Simulation summary

TiCuAl$_4$ (Amm2, #38), +1% biaxial (001) strain at constant perpendicular cell length
functional: EAM (force field)
strain energy per atom: 1.711 meV atom⁻¹
mean in-plane stress (negative in compression): 1.665 GPa